Calculated properties

According to r2SCAN+D3(BJ), the neutral point defect Se_Mo (next to 6 Se) in trigonal Mo₂SSe₃ [P3m1] (24-atom supercell, elemental reference states) has an E_form of 5.7 eV.